DFT results

| formula | symmetry | case | method | remark | result |
|---|---|---|---|---|---|
| Mo3Al2C | P4132 | r2SCAN structure | r²SCAN+SOC | - | product of bulk resistivity and electron mean free path, ρ₀λ, for constant mean free path 24.5 ×10⁻¹⁶ Ω m² |
| EI fragmentation CuF(NH₂) + e⁻ → [NH₂]⁺ + CuF + 2e⁻ (gas phase) | - | - | B2GP-PLYP-D3(BJ)//ωB97X-D3(BJ) | not checked against measurements; the double hybrid and the other functionals disagree | thermochemical threshold Eth(0 K) 12.91 eV |
| the gas-phase reaction InH2(NEt2) → InH + HNEt2 | - | - | ωB97M-V//PBE0-D3(BJ) | not checked against measurements | molar enthalpy of reaction, Δ_rH_m, at 298 K 20.1 kJ mol⁻¹; ΔrG (298 K, 1 bar) -21 kJ mol⁻¹; ΔrG (500 K, 1 bar) -49 kJ mol⁻¹; ΔrG (700 K, 1 bar) -76 kJ mol⁻¹ |
| C-type Y₂O₃ | - | Se(O) defect | r2SCAN meta-GGA | - | Bader charge on Se for defect charge state q = +6 1.92 e; Bader charge on Se for defect charge state q = +4 0.79 e; Bader charge on Se for defect charge state q = +2 -0.33 e; Bader charge on Se for defect charge state q = 0 -1.29 e |
| a-Ga-Zn-O (cation ratio Ga:Zn = 1:5) | - | O atom (neighbours Zn at 1.94 Å (which has 4 O), Ga at 1.94 Å (5 O), Zn at 1.95 Å (3 O), Zn at 2.04 Å (5 O); 4.56 Å from the defect) at an O vacancy holding one H (charge 0; as H on metal; the missing O was bonded to 1 Ga and 2 Zn; nearest metals Ga at 1.6 Å, Zn at 2.1 Å, Zn at 2.9 Å, Zn at 3.1 Å and Zn at 3.5 Å) | LAK on r²SCAN geometries | a learned potential made the glass; this form is never the stable one in HSE06 | s-projected atomic spin population (PAW sphere) 0.003 electrons; spin-up minus spin-down p occupancy of the atom's PAW sphere 0.043 electrons |
| vacancy of Zr in free-standing monolayer ZrNCl (β) | - | - | r²SCAN+rVV10 | such values missed their lab check | (0/−1) thermodynamic transition level above the valence band edge 1.31 eV; (0/−1) thermodynamic transition level below the conduction band edge 0.88 eV; ε(0/-1) − E_vac -5.64 eV; (−1/−2) thermodynamic transition level above the valence band edge 1.98 eV; (−1/−2) thermodynamic transition level below the conduction band edge 0.21 eV; ε(-1/-2) − E_vac -4.97 eV |
| A15 V3Sb | Pm-3n | r2SCAN structure | LAK + Boltzmann transport with a constant mean free path | not checked against measurements | Δρ⊥/ρ0 (orbital, averaged over three axes, Bλ = 100 T·nm) 6.4 %; Δρ⊥/ρ0 (orbital, averaged over three axes, Bλ = 1000 T·nm) 130 %; ordinary (orbital) longitudinal magnetoresistance averaged over three axes at a field–mean-free-path product of 100 T nm 2.1 %; ordinary (orbital) longitudinal magnetoresistance averaged over three axes at a field–mean-free-path product of 1000 T nm 21 % |
| magnesium-doped Hf₀.₅Zr₀.₅O₂, monoclinic P21/c polymorph, 3.12% cation-site substitution, 1.56% of O sites vacant as compensation | - | clamped to the polar phase's (111) plane at 0% biaxial strain, in its own lowest orientation, one quasi-random Zr16Hf15MgO63 cell | r2SCAN meta-GGA | not checked against measurements; the monoclinic phase is strongly distorted | tr(ε^S)/3 (static, relative) 26.7; out-of-plane static dielectric constant at constant strain, long axis about 55° and twofold axis about 55° off the film normal, the normal lying in its acute angle 22.0; orientationally averaged ε∞ 4.63; lowest principal static dielectric constant at constant strain 16.6; intermediate principal static dielectric constant at constant strain 23.9; largest principal static εr at constant strain 39.7 |
| hydroxylated m-HfO₂(-111) (2.3 nm⁻² terminal OH, 2.3 nm⁻² bridging OH) with 6.1 nm⁻² adsorbed HCl | - | 1.31 nm² cell | r²SCAN+rVV10 | - | Bader charge state (average net charge) of newly added H attached to 1 O 0.63 e; mean H-O bond length for added hydrogen bonded to 1 O 0.983 Å |
| gas-phase reaction BCl3(PMe3) → BCl3 + PMe3 | - | - | a collision-limit estimate on PBE0-D3(BJ) | not checked against measurements | upper-bound log10 k(p→∞) at 200 °C, with k in s⁻¹ 3.5; upper-bound log10 k(p→∞) at 300 °C, with k in s⁻¹ 6.1; upper-bound log10 k(p→∞) at 400 °C, with k in s⁻¹ 7.9 |
| Al3Hf | I4/mmm | randomly placed Hf atoms on Al sites, D022 structure, 6.2 per 100 lattice sites, or 8% of the Al sites | GGA-PBEsol | - | density ρ 7.09 g/cm^3; ΔV/V0 vs. the defect-free crystal with equal site count (uncertainty ≥ 0.5 percentage points) 2.8 % |
| 180° domain wall on the (110) plane in tetragonal BaTiO₃ | - | with a and b clamped to SrTiO3 | LDA on r²SCAN+rVV10 geometries | not checked against measurements; may not be converged with the cell's length | Peierls barrier of the domain wall per unit area 63.2 mJ/m² |
| bare Rh(111) | - | etch step ClF3(g) → Cl (on 3 Rh) + 2 F (each on 1 Rh) + F (on 3 Rh) (ClF3 breaking its Cl-F bond), 0.99 nm² cell | r²SCAN+rVV10 | r2SCAN+rVV10's magnetism here may be an artefact | ZPE correction to the reaction energy (separated reactants → product) -0.04 eV |
| reaction NH₂* → NH* + H* on Mo(110) precovered with 7.1 NH per nm² | - | 1.12 nm² cell | optB88-vdW//rev-vdW-DF2 | not checked against measurements; the layer rearranges into a higher form than its reference, and a lower one may exist; the layer has a lower arrangement that the search missed; the search may have missed a lower arrangement of the layer | reaction energy relative to isolated adsorbed species, without coadsorbate interactions -0.50 eV |
| Ni3Sn2 | Pnma | r2SCAN structure, axes b < a < c | r2SCAN meta-GGA | - | Sharvin conductance per unit area through the (111) plane 0.516 ×10¹⁵ S/m² |
| amorphous InGaZnO4 of low density (5.53 g/cm³) | - | In atom (neighbours O at 2.10, 2.12, 2.18, 2.26 and 2.50 Å; nearest metal Ga at 2.99 Å; 1.72 Å from the defect) with the most spin in its sphere at an O vacancy (charge +1; the missing O was bonded to 3 In and 1 Ga; nearest metals In at 1.7 Å, Ga at 2.0 Å, In at 2.5 Å, In at 2.5 Å and Zn at 3.3 Å) | LAK on r²SCAN geometries | a learned potential made the glass; this form is never the stable one in HSE06 | s-projected atomic spin population (PAW sphere) 0.061 electrons; spin-up minus spin-down p occupancy of the atom's PAW sphere 0.065 electrons; d component of the site-projected spin magnetisation (PAW sphere) 0.011 electrons |